{"compound": "monoclinic CaAsH", "space_group": "P21/m", "method": "PBEsol", "shear modulus (Hill average) [GPa]": 25.43, "Young's modulus (Hill average) [GPa]": 63.58, "Poisson's ratio (Hill average)": 0.250, "longitudinal speed of sound in a polycrystal [km/s]": 4.666, "transverse speed of sound in a polycrystal [km/s]": 2.693, "elastic Debye temperature [K]": 337.7}
{"compound": "monoclinic ordered CsAu3Se1.5S0.5", "space_group": "Cm", "method": "PBEsol", "mean distance from the Cs site to its 18 nearest neighbours [Å]": 3.961}
{"compound": "cubic CoPd7", "space_group": "Fm-3m", "method": "SOGGA", "density of states within about 0.2 eV of the Fermi level [states/eV per atom]": 1.582, "spin polarisation near the Fermi level [%]": -48.17, "largest spin moment on one atom [μB]": 2.153}
{"compound": "hexagonal CuCN", "space_group": "P6mm", "system": "at the lattice parameters of AuCN", "method": "GW (G₀W₀@r2SCAN)", "calculated smallest direct gap [eV]": 2.588}
{"compound": "tetragonal AgPbSeF", "space_group": "P4/nmm", "system": "-1.5% isotropic strain within the (001) plane", "method": "PBEsol", "remark": "without LO-TO splitting", "highest zone-center phonon [cm-1]": 252}
{"compound": "tetragonal ordered Mg0.5Cd0.5PtIn", "space_group": "P-4m2", "method": "HSE06", "volume [Å³/atom]": 21.5}
{"compound": "RbAlPH", "space_group": "P63mc", "method": "PBEsol", "elastic Debye temperature [K]": 362.1}
{"compound": "tetragonal LaCu2BiO2Te2", "space_group": "P4mm", "method": "HSE06", "calculated band gap [eV]": 0.68}
{"compound": "Al3GaS2Se4", "space_group": "Cm", "method": "PBEsol", "formation energy [eV/atom]": -0.79}
{"compound": "rhombohedral FrFeF6", "space_group": "R-3", "system": "at the lattice parameters of FrOsF6", "method": "r2SCAN", "largest spin moment on one atom [μB]": 2.416}
{"compound": "Cu", "system": "under uniaxial strain of +2% in the [110] direction, other dimensions fixed", "method": "HISS", "density of states within about 0.2 eV of the Fermi level [states/eV per atom]": 0.212, "mean Fermi velocity [10⁵ m/s]": 15.49}
{"compound": "monoclinic AgP2", "space_group": "P21/c", "method": "LC-ωPBE", "calculated smallest direct gap [eV]": 5.761}